Ti₂NbSnS₈ [P-1] | LDA (remark: doubtful: it includes the strain energy of another functional's geometry) | ΔE_mix vs. C2/m TiSnS₄ and C2/m TiNbS₄ 33.43 meV per atom